Calculated properties

Q: What does TM give for Sn3Se4 (space group C2/m) (under 4.5 GPa)?
A: The theoretical band gap is 0.0 eV.

Task: estimate the EAM (force field) result for MgZrNi2 (space group P4/mmm) (P4/mmm ordering, 33% unlike pairs).
Answer: energy relative to the Fm-3m order -95.00 meV/atom

Task: estimate the PET-OMat-S (machine-learned potential) result for AlFe2Si (space group Fm-3m).
Answer: volume 11 Å³ per atom

Measurements on FePd3 (Pm-3m) find a saturation moment per atom of 1.1 μB (Cu3Au type, atomically ordered, low temperature).
Task: estimate the DFT-PBEsol result for L12 FePd3 (space group Pm-3m).
Answer: net moment 1.1 μB per atom

Task: estimate the DFT-PBEsol result for Ba3Mn2S6 (space group I4/mmm) (spins alternating (110) planes).
Answer: net moment 0.0 μB per atom

Q: What does DFT-PBEsol give for Ni7PtSn8 (space group P-3m1) (uniaxially strained by -1.5% along [1-100])?
A: The volume is 17 Å³ per atom.

Task: estimate the DFT (LDA) result for Au3AgSn3 (space group Cm) (biaxially strained by +1% in the (100) plane, cell otherwise fixed).
Answer: density of states within about 0.2 eV of the Fermi level 0.379 states/eV per atom

Q: What does DFT-PBEsol give for Mg3La2O6 (space group R3m)?
A: The energy of formation is -2.8 eV per atom.

Q: What does AM05 give for MgZn2O3 (space group I-4m2)?
A: The volume is 12 Å³ per atom.

Task: estimate the DFT (r2SCAN) result for Ru3Co2Al5 (space group R-3m).
Answer: lattice constant a 4.137 Å, lattice constant c 25.37 Å, density 7.366 g/cm³, mean distance to the nearest neighbour 2.512 Å, shortest distance from Co to its first shell of neighbours 2.507 Å and longest distance from Co to its first shell of neighbours 2.561 Å

Q: What does HSE06+D3(BJ) give for EuOBr (space group P4/nmm) (+2.4% uniaxial strain along [001]) (remark: doubtful)?
A: The theoretical band gap is 2.2 eV.

Q: What does DFT (r2SCAN) give for Sn6Si3C (space group I-4m2)?
A: The energy of formation is 0.4 eV per atom.